Relaxed structures from a DFT study of the reaction O-Ta(NtBu)(NEtMe)2* + H2O → O-Ta(NtBu)(NEtMe)(OH)* + HNEtMe (co-reactant's ligand exchange; following O-H* + Ta(NtBu)(NEtMe)3 → O-Ta(NtBu)(NEtMe)2* + HNEtMe; the grafted Ta is bonded to one O of the surface) on α-cristobalite SiO2(101) with 4.9 single silanols per nm²

They can include metastable forms, forms that only their symmetry keeps from distorting, and reference structures, such as a clean host or a free molecule. Many lattices were held, and may come from another functional. Learned potentials proposed many of the starting structures, and made any amorphous part.

A slab (10 C, 40 H, 3 N, 64 O, 32 Si and 1 Ta atoms), relaxed in r2SCAN+rVV10 with the first 40 atoms held:
150
Lattice="12.8567 0 0 -2.0524 12.6918 0 0 0 25" pbc="T T F"
H 7.08 2.814 6
H 3.353 5.987 6
H -0.375 9.16 6
H 8.755 12.333 6
H 1.73 0.184 6.474
H 10.859 3.357 6.474
H 7.132 6.53 6.474
H 3.405 9.703 6.474
O 5.86 1.102 7.332
O 2.133 4.275 7.332
O 11.262 7.448 7.332
O 7.535 10.621 7.332
Si 6.589 2.542 7.355
Si 2.862 5.715 7.355
Si -0.866 8.888 7.355
Si 8.264 12.061 7.355
Si 2.254 0.295 7.843
O 9.267 0.518 7.774
Si 11.383 3.467 7.843
O 5.539 3.691 7.774
Si 7.656 6.64 7.843
O 1.812 6.864 7.774
Si 3.929 9.813 7.843
O 10.941 10.037 7.774
O 0 2.816 7.898
O 9.129 5.989 7.898
O 5.402 9.162 7.898
O 1.675 12.335 7.898
Si 5.232 0.017 8.345
O 2.383 1.84 8.29
Si 1.505 3.19 8.345
O 11.512 5.013 8.29
Si 10.634 6.363 8.345
O 7.785 8.186 8.29
Si 6.907 9.536 8.345
O 4.058 11.358 8.29
O 7.806 2.577 8.414
O 4.078 5.75 8.414
O 0.351 8.923 8.414
O 9.481 12.096 8.414
Si 10.776 11.238 8.849
Si 9.108 1.72 8.855
O 10.408 2.678 8.865
Si 5.379 4.893 8.854
O 6.682 5.848 8.865
Si 1.651 8.066 8.853
O 2.955 9.019 8.866
O -0.774 12.189 8.868
O 5.236 0.653 9.833
O 1.518 3.836 9.819
O 10.665 7.001 9.825
O 6.943 10.172 9.824
O 10.532 10.656 10.336
O 8.942 1.151 10.36
O 5.189 4.334 10.36
O 1.456 7.494 10.352
O 0.098 2.135 11.241
O 9.205 5.318 11.22
O 5.473 8.501 11.223
O 1.737 11.677 11.231
Si 4.589 0.396 11.293
Si 0.857 3.569 11.259
Si 9.985 6.738 11.257
Si 6.262 9.918 11.257
O -0.184 4.76 11.597
O 8.955 7.936 11.589
O 5.242 11.122 11.58
O 3.588 1.609 11.671
Si 9.403 1.352 11.902
Si 5.657 4.542 11.898
Si 1.919 7.703 11.891
Si 11.046 10.832 11.859
O -0.344 10.188 12.019
O 7.129 3.931 12.147
O 3.394 7.096 12.138
O 10.881 0.759 12.173
O 9.503 2.918 12.296
O 5.775 6.106 12.292
O 2.027 9.261 12.295
O -1.674 12.39 12.265
O 5.763 0.382 12.406
Si 12.441 1.099 12.387
O 2.022 3.614 12.372
Si 8.678 4.301 12.376
O 11.135 6.756 12.398
Si 4.937 7.483 12.372
O 7.418 9.925 12.392
Si 1.178 10.64 12.351
Si -0.397 5.89 12.739
Si 8.734 9.054 12.742
O 8.348 0.556 12.828
Si 3.335 2.76 12.791
O 4.61 3.761 12.848
O 0.872 6.889 12.823
O 10.01 10.047 12.833
Si 5.042 12.224 12.756
O 8.908 5.024 13.826
O 5.139 8.206 13.827
O 1.311 11.335 13.783
O -0.139 1.767 13.851
H 0.789 1.759 14.143
O 2.929 2.153 14.23
H 9.816 4.976 14.162
O -0.733 5.173 14.167
H 8.679 7.392 14.238
H 6.048 8.207 14.162
O 8.406 8.316 14.159
H 4.849 10.5 14.153
O 4.873 11.467 14.184
H -0.35 4.3 14.316
H 5.876 2.444 14.615
H 3.543 1.61 14.803
H 6.987 1.162 15.141
H 0.759 8.385 15.097
H 10.673 11.728 15.229
H -0.966 10.449 15.257
C 6.391 2.012 15.477
Ta 1.431 11.82 15.662
H 2.164 7.621 15.836
H 7.073 2.77 15.876
C -1.408 11.261 15.85
N 4.445 0.614 16.019
C 1.171 8.026 16.045
N -0.395 12.242 16.231
H 4.071 3.276 16.299
H 0.54 7.205 16.396
H 3.841 9.063 16.416
H 0.167 0.989 16.517
H 4.131 10.8 16.547
C 5.4 1.566 16.556
N 2.106 10.254 16.66
H 10.966 10.8 16.722
H 1.818 1.528 16.844
C 3.512 9.982 16.918
C 1.125 0.693 16.969
C 4.634 2.782 17.095
C 1.227 9.155 17.067
H 0.218 9.549 17.234
H 6.773 0.076 17.331
H 5.33 3.509 17.524
C 6.172 0.908 17.705
H 3.933 2.471 17.875
H 1.568 8.774 18.041
H 3.697 9.868 17.996
H 6.846 1.631 18.175
C 0.936 0.397 18.451
H 5.481 0.528 18.462
H -1.798 12.25 18.611
H 1.897 0.149 18.911
H 0.52 1.267 18.966

A slab (10 C, 40 H, 3 N, 64 O, 32 Si and 1 Ta atoms), relaxed in r2SCAN+rVV10 with the first 40 atoms held:
150
Lattice="12.8567 0 0 -2.0524 12.6918 0 0 0 25" pbc="T T F"
H 7.08 2.814 6
H 3.353 5.987 6
H -0.375 9.16 6
H 8.755 12.333 6
H 1.73 0.184 6.474
H 10.859 3.357 6.474
H 7.132 6.53 6.474
H 3.405 9.703 6.474
O 5.86 1.102 7.332
O 2.133 4.275 7.332
O 11.262 7.448 7.332
O 7.535 10.621 7.332
Si 6.589 2.542 7.355
Si 2.862 5.715 7.355
Si -0.866 8.888 7.355
Si 8.264 12.061 7.355
Si 2.254 0.295 7.843
O 9.267 0.518 7.774
Si 11.383 3.467 7.843
O 5.539 3.691 7.774
Si 7.656 6.64 7.843
O 1.812 6.864 7.774
Si 3.929 9.813 7.843
O 10.941 10.037 7.774
O 0 2.816 7.898
O 9.129 5.989 7.898
O 5.402 9.162 7.898
O 1.675 12.335 7.898
Si 5.232 0.017 8.345
O 2.383 1.84 8.29
Si 1.505 3.19 8.345
O 11.512 5.013 8.29
Si 10.634 6.363 8.345
O 7.785 8.186 8.29
Si 6.907 9.536 8.345
O 4.058 11.358 8.29
O 7.806 2.577 8.414
O 4.078 5.75 8.414
O 0.351 8.923 8.414
O 9.481 12.096 8.414
Si 10.774 11.238 8.847
Si 9.108 1.719 8.855
O 10.408 2.678 8.864
Si 5.379 4.893 8.854
O 6.682 5.847 8.866
Si 1.651 8.066 8.853
O 2.955 9.018 8.866
O -0.775 12.188 8.868
O 5.254 0.667 9.827
O 1.519 3.82 9.828
O 10.67 6.999 9.825
O 6.937 10.167 9.827
O 10.515 10.652 10.329
O 8.94 1.149 10.359
O 5.188 4.331 10.358
O 1.453 7.493 10.353
O 9.22 5.302 11.214
O 5.493 8.482 11.238
O 1.753 11.655 11.15
Si 4.598 0.377 11.275
O 0.092 2.127 11.259
Si 0.867 3.552 11.274
Si 9.993 6.726 11.257
Si 6.273 9.904 11.268
O -0.155 4.757 11.619
O 8.956 7.916 11.593
O 5.247 11.099 11.605
O 3.583 1.574 11.67
Si 11.046 10.817 11.846
Si 9.403 1.345 11.901
Si 5.662 4.525 11.895
Si 1.923 7.705 11.888
O -0.337 10.175 11.967
O 7.139 3.92 12.132
O 3.395 7.091 12.134
O 10.876 0.738 12.168
O 9.514 2.909 12.298
O 5.769 6.085 12.305
O 2.036 9.266 12.284
Si 1.181 10.642 12.284
O -1.673 12.372 12.26
O 5.754 0.346 12.404
Si 12.435 1.078 12.394
O 2.031 3.577 12.39
Si 8.686 4.29 12.37
O 11.144 6.746 12.396
Si 4.94 7.468 12.382
O 7.438 9.917 12.392
Si 8.747 9.037 12.746
O 8.339 0.561 12.827
Si 3.349 2.724 12.792
O 4.623 3.726 12.839
Si -0.383 5.894 12.75
O 0.876 6.907 12.837
O 10.031 10.02 12.829
Si 5.046 12.213 12.771
O 1.304 11.394 13.687
O 8.905 5.018 13.819
O 5.12 8.182 13.842
O -0.156 1.729 13.866
H 0.761 1.687 14.182
O 2.967 2.116 14.243
H 9.808 4.968 14.167
O -0.716 5.192 14.186
H 8.675 7.373 14.236
H 6.028 8.221 14.175
O 8.421 8.303 14.164
H 4.745 10.543 14.221
O 4.911 11.494 14.219
H -0.322 4.327 14.351
H 3.574 1.549 14.777
H 5.667 2.539 14.79
H 6.882 1.282 15.1
H 0.774 9.093 15.224
H -1.037 10.313 15.2
H 10.626 11.594 15.382
H 2.195 8.115 15.497
C 6.26 2.049 15.565
Ta 1.481 11.68 15.595
C -1.406 11.078 15.893
H 6.921 2.803 16.005
C 1.524 8.835 15.99
N 4.485 0.429 16.088
N -0.354 12.025 16.245
N 2.291 10.037 16.33
C 5.376 1.425 16.649
H 3.879 3.008 16.61
H 4.082 8.979 16.61
H 0.234 0.744 16.729
H 0.23 7.326 16.836
H 11.038 10.555 16.767
H 1.901 1.268 16.983
C 1.22 0.421 17.096
C 3.488 9.764 17.1
H 6.922 0.015 17.199
C 0.819 8.184 17.172
H 4.096 10.664 17.17
C 4.535 2.512 17.331
C 6.276 0.748 17.688
H 0.15 8.899 17.659
H 5.185 3.27 17.78
H 1.536 7.826 17.914
H 3.918 2.074 18.121
H 3.26 9.425 18.12
H 6.911 1.487 18.186
H 5.671 0.24 18.445
C 1.126 0.034 18.567
H -1.598 11.877 18.718
H 0.062 12.449 18.946
H 0.749 0.869 19.163

A slab (10 C, 40 H, 3 N, 64 O, 32 Si and 1 Ta atoms), relaxed in r2SCAN+rVV10 with the first 40 atoms held:
150
Lattice="12.8567 0 0 -2.0524 12.6918 0 0 0 25" pbc="T T F"
H 7.08 2.814 6
H 3.353 5.987 6
H -0.375 9.16 6
H 8.755 12.333 6
H 1.73 0.184 6.474
H 10.859 3.357 6.474
H 7.132 6.53 6.474
H 3.405 9.703 6.474
O 5.86 1.102 7.332
O 2.133 4.275 7.332
O 11.262 7.448 7.332
O 7.535 10.621 7.332
Si 6.589 2.542 7.355
Si 2.862 5.715 7.355
Si -0.866 8.888 7.355
Si 8.264 12.061 7.355
Si 2.254 0.295 7.843
O 9.267 0.518 7.774
Si 11.383 3.467 7.843
O 5.539 3.691 7.774
Si 7.656 6.64 7.843
O 1.812 6.864 7.774
Si 3.929 9.813 7.843
O 10.941 10.037 7.774
O 0 2.816 7.898
O 9.129 5.989 7.898
O 5.402 9.162 7.898
O 1.675 12.335 7.898
Si 5.232 0.017 8.345
O 2.383 1.84 8.29
Si 1.505 3.19 8.345
O 11.512 5.013 8.29
Si 10.634 6.363 8.345
O 7.785 8.186 8.29
Si 6.907 9.536 8.345
O 4.058 11.358 8.29
O 7.806 2.577 8.414
O 4.078 5.75 8.414
O 0.351 8.923 8.414
O 9.481 12.096 8.414
Si 10.775 11.238 8.848
Si 9.108 1.719 8.855
O 10.408 2.678 8.865
Si 5.379 4.893 8.854
O 6.682 5.848 8.866
Si 1.651 8.066 8.853
O 2.955 9.018 8.866
O -0.775 12.188 8.868
O 5.254 0.668 9.826
O 1.519 3.823 9.826
O 10.668 7 9.825
O 6.937 10.168 9.826
O 10.52 10.653 10.331
O 8.941 1.149 10.359
O 5.189 4.332 10.359
O 1.454 7.493 10.353
O 9.219 5.308 11.218
O 5.492 8.486 11.238
O 1.752 11.662 11.159
Si 4.597 0.384 11.274
O 0.09 2.134 11.259
Si 0.864 3.558 11.271
Si 9.992 6.732 11.258
Si 6.272 9.909 11.267
O -0.158 4.764 11.614
O 8.957 7.923 11.594
O 5.245 11.104 11.602
O 3.584 1.584 11.663
Si 11.049 10.823 11.848
Si 9.404 1.346 11.901
Si 5.663 4.528 11.896
Si 1.924 7.706 11.888
O -0.335 10.183 11.975
O 7.139 3.924 12.136
O 3.396 7.092 12.133
O 10.877 0.742 12.17
O 9.513 2.911 12.296
O 5.769 6.089 12.305
O 2.038 9.268 12.281
Si 1.185 10.645 12.291
O -1.671 12.38 12.258
O 5.755 0.357 12.402
Si 12.436 1.084 12.395
O 2.03 3.587 12.386
Si 8.686 4.293 12.373
O 11.144 6.753 12.396
Si 4.94 7.471 12.381
O 7.436 9.922 12.392
Si -0.385 5.898 12.749
Si 8.747 9.045 12.746
O 8.341 0.561 12.827
Si 3.347 2.731 12.787
O 4.622 3.73 12.841
O 0.877 6.908 12.836
O 10.031 10.029 12.831
Si 5.044 12.218 12.767
O 1.317 11.388 13.7
O 8.908 5.017 13.823
O 5.121 8.187 13.841
O -0.153 1.734 13.867
H 0.767 1.697 14.177
O 2.961 2.116 14.232
H 9.813 4.969 14.167
O -0.723 5.191 14.18
H 8.681 7.385 14.243
H 6.03 8.225 14.174
O 8.42 8.313 14.165
H 4.745 10.541 14.211
O 4.897 11.495 14.213
H -0.323 4.331 14.351
H 5.801 2.459 14.674
H 3.581 1.57 14.777
H 6.989 1.233 15.164
H -0.93 10.318 15.226
H 10.692 11.552 15.444
C 6.35 2.043 15.521
H 0.829 8.989 15.465
H 2.363 8.132 15.599
Ta 1.544 11.728 15.595
H 6.992 2.833 15.924
C -1.31 11.064 15.933
N 4.522 0.5 16.077
C 1.704 8.848 16.111
N 2.404 10.109 16.333
N -0.285 12.049 16.261
H 3.948 3.136 16.384
C 5.403 1.523 16.608
H 0.281 0.759 16.701
H 4.204 9.105 16.651
H -1.679 10.524 16.814
H 4.257 10.848 16.904
H 1.94 1.306 16.964
H 1.347 8.39 17.042
C 1.266 0.454 17.085
C 3.65 9.957 17.075
C 4.559 2.677 17.165
H 6.892 0.137 17.358
H 5.209 3.449 17.588
C 6.234 0.919 17.744
H 3.896 2.313 17.957
H 6.856 1.688 18.212
H 5.581 0.486 18.507
C 1.159 0.094 18.562
C 3.444 9.75 18.57
H -1.568 11.941 18.724
H 2.872 8.843 18.78
H 2.905 10.601 18.996
H 0.091 12.517 18.956
H 0.776 0.941 19.137
H 4.407 9.662 19.08

A slab (10 C, 40 H, 3 N, 64 O, 32 Si and 1 Ta atoms), relaxed in r2SCAN+rVV10 with the first 40 atoms held:
150
Lattice="12.8567 0 0 -2.0524 12.6918 0 0 0 25" pbc="T T F"
H 7.08 2.814 6
H 3.353 5.987 6
H -0.375 9.16 6
H 8.755 12.333 6
H 1.73 0.184 6.474
H 10.859 3.357 6.474
H 7.132 6.53 6.474
H 3.405 9.703 6.474
O 5.86 1.102 7.332
O 2.133 4.275 7.332
O 11.262 7.448 7.332
O 7.535 10.621 7.332
Si 6.589 2.542 7.355
Si 2.862 5.715 7.355
Si -0.866 8.888 7.355
Si 8.264 12.061 7.355
Si 2.254 0.294 7.843
O 9.266 0.518 7.774
Si 11.383 3.467 7.843
O 5.539 3.691 7.774
Si 7.656 6.64 7.843
O 1.812 6.864 7.774
Si 3.929 9.813 7.843
O 10.942 10.037 7.774
O 0 2.816 7.898
O 9.129 5.989 7.898
O 5.402 9.162 7.898
O 1.675 12.335 7.898
Si 5.232 0.017 8.345
O 2.383 1.84 8.29
Si 1.505 3.19 8.345
O 11.512 5.013 8.29
Si 10.634 6.363 8.345
O 7.785 8.186 8.29
Si 6.907 9.536 8.345
O 4.058 11.358 8.29
O 7.806 2.577 8.414
O 4.078 5.75 8.414
O 0.351 8.923 8.414
O 9.48 12.096 8.414
Si 9.107 1.722 8.851
O 10.409 2.677 8.865
Si 5.378 4.889 8.853
O 6.679 5.848 8.867
Si 1.651 8.069 8.86
O 2.958 9.018 8.866
Si 10.776 11.239 8.851
O -0.774 12.19 8.868
O 5.271 0.643 9.828
O 1.531 3.832 9.825
O 10.659 7.006 9.824
O 6.922 10.16 9.831
O 5.183 4.286 10.34
O 10.536 10.672 10.345
O 8.928 1.162 10.354
O 1.457 7.544 10.381
O 0.066 2.165 11.23
O 9.15 5.365 11.217
O 1.737 11.674 11.233
Si 4.589 0.392 11.264
Si 0.855 3.581 11.262
Si 9.963 6.766 11.253
O 5.435 8.553 11.293
Si 6.242 9.961 11.277
O 3.564 1.611 11.554
O -0.159 4.795 11.592
O 8.959 7.986 11.581
O 5.261 11.206 11.568
Si 9.391 1.397 11.888
Si 5.634 4.513 11.879
Si 1.898 7.741 11.931
Si 11.037 10.869 11.871
O -0.351 10.237 12.046
O 10.855 0.777 12.16
O 7.111 3.924 12.158
O 5.732 6.088 12.209
O 3.365 7.122 12.188
O 9.515 2.967 12.257
O -1.688 12.432 12.264
O 5.731 0.423 12.409
Si 12.409 1.131 12.378
O 2.006 3.582 12.4
Si 8.655 4.328 12.369
O 11.112 6.759 12.394
Si 4.923 7.472 12.394
O 2 9.293 12.384
O 7.409 9.966 12.399
Si 1.166 10.683 12.391
Si 3.329 2.703 12.726
Si -0.413 5.908 12.743
Si 8.726 9.095 12.74
O 8.325 0.644 12.833
O 4.584 3.723 12.828
O 9.998 10.09 12.843
Si 5.036 12.292 12.755
O 0.838 6.927 12.851
O -0.199 1.823 13.837
O 8.888 5.038 13.824
O 1.275 11.493 13.788
O 5.172 8.056 13.892
H 3.243 0.97 14.13
O 3.008 1.913 14.117
H 6.095 8.242 14.121
O 4.876 11.514 14.147
H 0.717 1.789 14.152
H 9.798 4.995 14.155
O -0.754 5.165 14.155
H 8.675 7.424 14.231
O 8.391 8.344 14.15
H -0.42 4.266 14.268
H 1.769 11.14 14.594
H 5.92 2.353 14.751
H 3.22 8.869 15.179
H 7.599 2.264 15.312
H 1.469 8.87 15.383
C 6.588 2.582 15.584
H 6.596 3.667 15.729
C 2.414 9.167 15.859
Ta 4.269 11.49 15.982
N 2.44 10.618 16.087
H 5.305 8.841 16.165
H 4.016 2.116 16.418
H 6.999 9.213 16.494
N 6.119 0.439 16.613
H 0.402 10.628 16.588
H 2.521 8.592 16.787
H 1.249 12.164 16.81
C 6.126 1.859 16.855
C 5.982 9.291 16.899
C 1.34 11.082 16.944
H 7.622 12.513 16.868
C 4.712 2.308 17.236
N 5.6 10.671 17.18
H 8.367 10.96 17.268
H 4.699 3.381 17.453
C 7.77 11.783 17.669
H 8.102 1.827 17.755
H 5.923 8.68 17.81
C 7.092 2.161 18.006
H 4.372 1.77 18.126
H 7.122 3.237 18.205
C 6.425 11.304 18.203
C 1.546 10.771 18.419
H 8.348 12.261 18.465
H 1.627 9.696 18.602
H 5.869 12.153 18.607
H 2.461 11.251 18.778
H 6.772 1.65 18.918
H 6.581 10.591 19.027
H 0.707 11.146 19.01

A slab (10 C, 40 H, 3 N, 64 O, 32 Si and 1 Ta atoms), relaxed in r2SCAN+rVV10 with the first 40 atoms held:
150
Lattice="12.8567 0 0 -2.0524 12.6918 0 0 0 27.5" pbc="T T F"
H 7.08 2.814 6
H 3.353 5.987 6
H -0.375 9.16 6
H 8.755 12.333 6
H 1.73 0.184 6.474
H 10.859 3.357 6.474
H 7.132 6.53 6.474
H 3.405 9.703 6.474
O 5.86 1.102 7.332
O 2.133 4.275 7.332
O 11.262 7.448 7.332
O 7.535 10.621 7.332
Si 6.589 2.542 7.355
Si 2.862 5.715 7.355
Si -0.866 8.888 7.355
Si 8.264 12.061 7.355
Si 2.254 0.295 7.843
O 9.267 0.518 7.773
Si 11.383 3.467 7.843
O 5.539 3.691 7.773
Si 7.656 6.64 7.843
O 1.812 6.864 7.773
Si 3.929 9.813 7.843
O 10.941 10.037 7.773
O 0 2.816 7.898
O 9.129 5.989 7.898
O 5.402 9.162 7.898
O 1.675 12.335 7.898
Si 5.232 0.017 8.345
O 2.383 1.84 8.29
Si 1.505 3.19 8.345
O 11.512 5.013 8.29
Si 10.634 6.363 8.345
O 7.785 8.186 8.29
Si 6.907 9.536 8.345
O 4.058 11.358 8.29
O 7.806 2.577 8.414
O 4.078 5.75 8.414
O 0.351 8.923 8.414
O 9.481 12.096 8.414
Si 10.776 11.238 8.849
Si 9.108 1.719 8.856
O 10.408 2.678 8.865
Si 5.379 4.893 8.854
O 6.682 5.848 8.866
Si 1.651 8.067 8.853
O 2.956 9.019 8.866
O -0.774 12.189 8.868
O 5.238 0.652 9.834
O 1.519 3.834 9.819
O 10.667 6.999 9.827
O 6.945 10.171 9.824
O 10.531 10.655 10.335
O 8.942 1.151 10.361
O 5.187 4.335 10.36
O 1.455 7.495 10.352
O 0.103 2.132 11.245
O 9.212 5.314 11.224
O 5.479 8.497 11.224
O 1.739 11.675 11.231
Si 4.592 0.394 11.294
Si 0.861 3.566 11.261
Si 9.99 6.735 11.26
Si 6.267 9.915 11.258
O -0.18 4.756 11.6
O 8.959 7.931 11.594
O 5.245 11.117 11.582
O 3.591 1.606 11.672
Si 9.405 1.35 11.903
Si 5.659 4.539 11.898
Si 1.922 7.702 11.889
Si 11.047 10.828 11.857
O -0.342 10.184 12.013
O 7.132 3.929 12.142
O 3.397 7.094 12.131
O 10.882 0.755 12.173
O 9.505 2.915 12.3
O 5.777 6.103 12.296
O 2.03 9.26 12.295
Si 1.178 10.638 12.35
O -1.672 12.385 12.265
O 5.766 0.377 12.407
Si 12.443 1.095 12.389
O 2.027 3.614 12.372
Si 8.679 4.297 12.378
O 11.14 6.752 12.4
Si 4.939 7.481 12.371
O 7.422 9.922 12.392
Si -0.391 5.887 12.743
Si 8.738 9.05 12.745
O 8.351 0.553 12.83
Si 3.338 2.757 12.792
O 0.877 6.887 12.823
O 10.015 10.043 12.834
Si 5.045 12.22 12.758
O 4.614 3.757 12.851
O 8.903 5.019 13.829
O 5.135 8.204 13.827
O 1.307 11.334 13.782
O -0.138 1.759 13.854
H 0.791 1.753 14.144
H 4.841 10.496 14.15
O 2.929 2.151 14.231
H 9.808 4.97 14.17
O -0.722 5.172 14.172
H 8.678 7.391 14.241
H 6.044 8.21 14.163
O 8.41 8.316 14.164
O 4.879 11.461 14.185
H -0.341 4.298 14.321
H 5.879 2.421 14.63
H 3.538 1.605 14.806
H 0.738 8.376 15.108
H 6.98 1.138 15.174
H 10.656 11.725 15.226
H -0.986 10.443 15.252
C 6.384 1.993 15.499
Ta 1.413 11.815 15.663
H 2.147 7.612 15.842
C -1.427 11.254 15.846
H 7.064 2.751 15.899
N 4.425 0.61 16.025
C 1.155 8.018 16.054
N -0.413 12.232 16.233
H 4.065 3.275 16.293
H 0.525 7.198 16.41
H 3.823 9.059 16.401
H 0.149 0.98 16.517
H 4.113 10.797 16.524
C 5.38 1.557 16.571
N 2.088 10.249 16.659
H 10.945 10.791 16.715
H 1.799 1.516 16.855
C 3.498 9.98 16.903
C 1.104 0.681 16.973
C 4.617 2.78 17.096
C 1.215 9.149 17.074
H 0.206 9.542 17.246
H 6.732 0.06 17.367
H 5.313 3.503 17.53
C 6.134 0.898 17.73
H 3.906 2.477 17.87
H 1.564 8.771 18.047
H 3.693 9.87 17.98
H 6.807 1.617 18.207
C 0.907 0.38 18.453
H 5.43 0.525 18.48
H -1.833 12.236 18.606
H 1.864 0.125 18.917
H 0.493 1.251 18.969

A slab (10 C, 42 H, 3 N, 65 O, 32 Si and 1 Ta atoms), relaxed in r2SCAN+rVV10 with the first 40 atoms held:
153
Lattice="12.8567 0 0 -2.0524 12.6918 0 0 0 27.5" pbc="T T F"
H 7.08 2.814 6
H 3.353 5.987 6
H -0.375 9.16 6
H 8.755 12.333 6
H 1.73 0.184 6.474
H 10.859 3.357 6.474
H 7.132 6.53 6.474
H 3.405 9.703 6.474
O 5.86 1.102 7.332
O 2.133 4.275 7.332
O 11.262 7.448 7.332
O 7.535 10.621 7.332
Si 6.589 2.542 7.355
Si 2.862 5.715 7.355
Si -0.866 8.888 7.355
Si 8.264 12.061 7.355
Si 2.254 0.294 7.843
O 9.266 0.518 7.774
Si 11.383 3.467 7.843
O 5.539 3.691 7.774
Si 7.656 6.64 7.843
O 1.812 6.864 7.774
Si 3.929 9.813 7.843
O 10.942 10.037 7.774
O 0 2.816 7.898
O 9.129 5.989 7.898
O 5.402 9.162 7.898
O 1.675 12.335 7.898
Si 5.232 0.017 8.345
O 2.383 1.84 8.29
Si 1.505 3.19 8.345
O 11.512 5.013 8.29
Si 10.634 6.363 8.345
O 7.785 8.186 8.29
Si 6.907 9.536 8.345
O 4.058 11.358 8.29
O 7.806 2.577 8.414
O 4.078 5.75 8.414
O 0.351 8.923 8.414
O 9.48 12.096 8.414
Si 9.101 1.719 8.846
Si 5.382 4.894 8.844
Si 10.776 11.241 8.85
O 10.412 2.667 8.869
O 6.682 5.851 8.866
Si 1.651 8.064 8.86
O 2.954 9.02 8.866
O -0.772 12.19 8.871
O 5.242 0.618 9.847
O 1.556 3.793 9.844
O 10.688 7.012 9.819
O 6.93 10.186 9.824
O 8.847 1.149 10.333
O 5.215 4.287 10.331
O 1.465 7.488 10.36
O 10.53 10.699 10.353
O 9.321 5.25 11.187
O 5.502 8.49 11.206
Si 4.644 0.345 11.322
O 0.179 2.055 11.252
Si 0.931 3.493 11.297
Si 10.05 6.695 11.259
Si 6.289 9.905 11.276
O 1.816 11.619 11.331
O 8.985 7.847 11.628
O 3.631 1.553 11.703
O -0.122 4.664 11.655
O 5.277 11.096 11.673
Si 9.423 1.301 11.834
Si 5.757 4.513 11.838
O 10.889 0.628 11.895
Si 1.967 7.648 11.897
Si 11.067 10.791 11.872
O -0.312 10.173 11.969
O 7.225 3.885 12.066
O 3.453 7.04 12.086
O 5.87 6.079 12.192
Si 12.379 1.044 12.335
O 9.602 2.852 12.259
Si 8.774 4.236 12.333
Si 4.998 7.433 12.333
O 2.047 9.194 12.347
O 5.826 0.39 12.423
O 2.091 3.516 12.43
O 11.22 6.715 12.376
O 7.473 9.877 12.378
Si 1.199 10.573 12.419
O -1.685 12.339 12.403
O 8.43 0.536 12.845
Si 3.465 2.742 12.786
O 4.723 3.746 12.814
Si -0.337 5.829 12.762
O 0.95 6.801 12.836
Si 8.768 8.991 12.756
O 10.06 9.964 12.83
Si 5.101 12.237 12.816
O 12.413 1.8 13.777
O 8.976 4.951 13.788
O 5.193 8.074 13.807
O 1.229 11.24 13.865
H 9.881 4.923 14.135
H 6.098 8.204 14.124
H -0.699 12.502 14.093
O -0.707 5.134 14.191
O 8.437 8.282 14.185
O 3.252 2.157 14.296
H -0.4 4.225 14.307
H 8.683 7.352 14.268
O 4.973 11.622 14.304
H 0.004 1.318 14.494
H 4.252 11.009 14.493
H 2.12 1.028 14.66
H 3.944 1.667 14.776
O 1.53 0.276 14.931
H 2.981 7.999 14.978
H 10.098 11.584 15.058
H 4.832 9.521 15.848
Ta 1.064 11.351 15.852
C 2.748 7.769 16.019
H 9.534 10.229 16.028
H 1.704 7.45 16.079
C 9.857 11.271 16.077
H 3.384 6.935 16.333
N 2.21 10.101 16.405
H 9.007 11.865 16.425
H 3.843 12.467 16.387
N 3.904 0.371 16.604
H 11.127 8.848 16.592
H 0.018 8.656 16.739
N -0.627 10.655 16.651
H 5.682 1.468 16.807
H 2.081 1.412 16.89
C 2.997 9.002 16.898
C 4.486 9.366 16.871
C 5.313 0.449 17.017
C -1.804 11.458 17.004
H -1.532 12.515 17.035
H 3.531 2.398 17.101
C -0.825 9.267 17.052
C 3.104 1.399 17.269
H 5.084 8.558 17.304
H 4.668 10.278 17.447
H 10.762 11.186 18.031
H -0.937 9.184 18.144
C 2.59 8.695 18.347
H 3.047 1.24 18.353
H 1.531 8.437 18.409
C 5.558 0.117 18.482
H 6.631 0.092 18.69
H 3.175 7.855 18.734
H 3.088 11.824 18.712
H 2.77 9.563 18.987
H 5.109 0.85 19.155
